Calculated properties

formula & symmetry & functional & result \\
\hline
CaCuIn$_5$ & P4/mmm & r²SCAN & ⟨V$_{Bader}$⟩(Ca) 14.2 Å³; ⟨V$_{Bader}$⟩(Cu) 16.9 Å³; ⟨V$_{Bader}$⟩(In) 26.8 Å³ \\
Cd$_3$AsI$_2$Cl & Pm & r2SCAN+rVV10 & ⟨V$_{Bader}$⟩(Cd) 23.3 Å³; ⟨V$_{Bader}$⟩(As) 31.4 Å³; ⟨V$_{Bader}$⟩(I) 47.2 Å³; ⟨V$_{Bader}$⟩(Cl) 33.5 Å³ \\
SrIrPdGaSn & P4/nmm & r²SCAN & ⟨V$_{Bader}$⟩(Sr) 18.5 Å³; ⟨V$_{Bader}$⟩(Ir) 27.4 Å³; ⟨V$_{Bader}$⟩(Pd) 22.6 Å³; ⟨V$_{Bader}$⟩(Ga) 15.1 Å³; ⟨V$_{Bader}$⟩(Sn) 22.6 Å³ \\
Rb3Dy2ErO6 & C2/m & r²SCAN & ⟨V$_{Bader}$⟩(Rb) 22.7 Å³; ⟨V$_{Bader}$⟩(Dy) 13.9 Å³; ⟨V$_{Bader}$⟩(Er) 13.1 Å³; ⟨V$_{Bader}$⟩(O) 15.6 Å³ \\
KLi$_3$O$_2$ & P2$_1$/c & r²SCAN & ⟨V$_{Bader}$⟩(K) 19.8 Å³; ⟨V$_{Bader}$⟩(Li) 3.0 Å³; ⟨V$_{Bader}$⟩(O) 19.9 Å³ \\
LiIn2NpBr6 & P21/c & r2SCAN+U & ⟨V$_{Bader}$⟩(Li) 4.1 Å³; ⟨V$_{Bader}$⟩(In) 31.6 Å³; ⟨V$_{Bader}$⟩(Np) 21.9 Å³; ⟨V$_{Bader}$⟩(Br) 39.2 Å³ \\
RbCuPdF$_5$ & Pnma & r2SCAN+U & ⟨V$_{Bader}$⟩(Rb) 24.8 Å³; ⟨V$_{Bader}$⟩(Cu) 8.8 Å³; ⟨V$_{Bader}$⟩(Pd) 17.4 Å³; ⟨V$_{Bader}$⟩(F) 13.8 Å³ \\
Sc$_8$Ru$_2$Pt & Imm2 & r²SCAN & ⟨V$_{Bader}$⟩(Sc) 13.1 Å³; ⟨V$_{Bader}$⟩(Ru) 39.4 Å³; ⟨V$_{Bader}$⟩(Pt) 38.8 Å³ \\
BaGa(BO$_3$)F$_2$ & P6$_3$/m & r²SCAN & ⟨V$_{Bader}$⟩(Ba) 22.7 Å³; ⟨V$_{Bader}$⟩(Ga) 7.5 Å³; ⟨V$_{Bader}$⟩(B) 1.4 Å³; ⟨V$_{Bader}$⟩(O) 13.7 Å³; ⟨V$_{Bader}$⟩(F) 13.3 Å³ \\
SrLaMnWO6 & I-4 & r2SCAN+U & ⟨V$_{Bader}$⟩(Sr) 16.3 Å³; ⟨V$_{Bader}$⟩(La) 18.5 Å³; ⟨V$_{Bader}$⟩(Mn) 9.2 Å³; ⟨V$_{Bader}$⟩(W) 9.5 Å³; ⟨V$_{Bader}$⟩(O) 13.0 Å³ \\
Y$_2$Pd$_4$SnGe$_3$ & P-4m2 & r²SCAN & ⟨V$_{Bader}$⟩(Y) 16.3 Å³; ⟨V$_{Bader}$⟩(Pd) 20.7 Å³; ⟨V$_{Bader}$⟩(Sn) 20.4 Å³; ⟨V$_{Bader}$⟩(Ge) 18.2 Å³ \\
Sc$_6$RhAg$_5$ & Cmmm & r²SCAN & ⟨V$_{Bader}$⟩(Sc) 11.8 Å³; ⟨V$_{Bader}$⟩(Rh) 28.4 Å³; ⟨V$_{Bader}$⟩(Ag) 26.6 Å³ \\
CdCl2-type nickel diiodide & - & r2SCAN+U+rVV10 & ⟨V$_{Bader}$⟩(Ni) 12.4 Å³; ⟨V$_{Bader}$⟩(I) 38.6 Å³ \\
orthorhombic BiSbSe3 & Pnma & r2SCAN+rVV10 & ⟨V$_{Bader}$⟩(Bi) 24.8 Å³; ⟨V$_{Bader}$⟩(Sb) 24.0 Å³; ⟨V$_{Bader}$⟩(Se) 30.4 Å³ \\
YScPdPt & F-43m & r²SCAN & ⟨V$_{Bader}$⟩(Y) 14.1 Å³; ⟨V$_{Bader}$⟩(Sc) 11.2 Å³; ⟨V$_{Bader}$⟩(Pd) 24.3 Å³; ⟨V$_{Bader}$⟩(Pt) 28.6 Å³ \\
CuCd(AsO$_4$)(OH) & Pnma & r2SCAN+U & ⟨V$_{Bader}$⟩(Cu) 8.9 Å³; ⟨V$_{Bader}$⟩(Cd) 14.6 Å³; ⟨V$_{Bader}$⟩(H) 1.3 Å³; ⟨V$_{Bader}$⟩(As) 7.8 Å³; ⟨V$_{Bader}$⟩(O) 13.2 Å³ \\
Pb2RuCl8 & C2/m & r2SCAN+rVV10 & ⟨V$_{Bader}$⟩(Pb) 23.4 Å³; ⟨V$_{Bader}$⟩(Ru) 12.5 Å³; ⟨V$_{Bader}$⟩(Cl) 29.2 Å³ \\
Cs2PaO4 & I4/mmm & r²SCAN & ⟨V$_{Bader}$⟩(Cs) 34.7 Å³; ⟨V$_{Bader}$⟩(Pa) 15.3 Å³; ⟨V$_{Bader}$⟩(O) 16.2 Å³ \\
Sc$_2$Pd$_5$In & Pbam & r²SCAN & ⟨V$_{Bader}$⟩(Sc) 10.2 Å³; ⟨V$_{Bader}$⟩(Pd) 19.0 Å³; ⟨V$_{Bader}$⟩(In) 17.1 Å³ \\
Ru5CuSi4 & P4/mmm & r²SCAN & ⟨V$_{Bader}$⟩(Ru) 15.3 Å³; ⟨V$_{Bader}$⟩(Cu) 11.0 Å³; ⟨V$_{Bader}$⟩(Si) 9.3 Å³ \\
FeIr$_3$ & I4/mmm & r²SCAN & ⟨V$_{Bader}$⟩(Fe) 9.1 Å³; ⟨V$_{Bader}$⟩(Ir) 15.4 Å³ \\
MgCu$_2$Ga$_3$ & Immm & r²SCAN & ⟨V$_{Bader}$⟩(Mg) 6.0 Å³; ⟨V$_{Bader}$⟩(Cu) 17.1 Å³; ⟨V$_{Bader}$⟩(Ga) 17.6 Å³ \\
ScZr2Pd2 & P4/mbm & r²SCAN & ⟨V$_{Bader}$⟩(Sc) 14.7 Å³; ⟨V$_{Bader}$⟩(Zr) 16.6 Å³; ⟨V$_{Bader}$⟩(Pd) 25.6 Å³ \\
C$_2$H$_7$N$_9$O$_3$ & P-1 & r2SCAN+rVV10 & ⟨V$_{Bader}$⟩(C) 6.4 Å³; ⟨V$_{Bader}$⟩(H) 2.0 Å³; ⟨V$_{Bader}$⟩(O) 15.6 Å³; ⟨V$_{Bader}$⟩(N) 12.0 Å³ \\